Computed values

| Compound | Space group | Method | Result |
|---|---|---|---|
| monoclinic La6Sb3AsSe2 | C2/m, No. 12 | r²SCAN+rVV10 | bulk modulus B 65 GPa |
| cubic Mg4P6N12S | I-43m, No. 217 | r²SCAN + SOC | r2SCAN gap with SOC 5.52 eV |
| ScNiB2 | Pnma | r2SCAN | absolute value of eQV_zz/h at the nickel nucleus 3.08 MHz; highest pure quadrupole resonance frequency of nickel 1.73 MHz |
| monoclinic Mg2TaPd3Sb3 | Cc, No. 9 | r2SCAN | average electron effective mass 0.68 m_e |
| Nb3Ru | Fm-3m | r2SCAN | average QTAIM atomic volume of Nb 15.4 Å³; average QTAIM atomic volume of Ru 20.2 Å³ |
| roubaultite (Cu2U3O8(CO3)2(OH)2·4H2O) | - | r²SCAN+rVV10 | elastic modulus c44 44.2 GPa; elastic modulus c55 26.8 GPa; elastic modulus c66 24.4 GPa; elastic modulus c14 17.2 GPa; elastic modulus c15 5.2 GPa; elastic modulus c16 11.8 GPa |
| rhombohedral Mg2Pd3Ag2 | R-3m, No. 166 | r2SCAN | unscreened free-carrier plasma energy ħω_p 5.66 eV; minimum unscreened ħω_p over polarizations 5.52 eV; energy of the lowest plasmon mode 6.80 eV; plasmonic quality factor −ε1/ε2 at 633 nm 0.76; solar absorptivity of the opaque material 31 %; luminous transmittance T_lum for a 10 nm thin film 37 % |
| Ta3WMo8 | Immm | r2SCAN | elastic modulus c44 98.1 GPa; elastic modulus c55 99.5 GPa; elastic modulus c66 150 GPa |